According to rev-vdW-DF2//r2SCAN+rVV10, the reaction Ga* + BF3(g) → [1 B in Ga's place]* + GaF3(g) at a top Ga atom (originally bonded to 3 O) on bare β-Ga2O3(010) (1.37 nm² cell) (remark: not checked against measurements; the surface is metastable, as it has a lower form) has an energy of reaction for the conversion of 0.50 eV.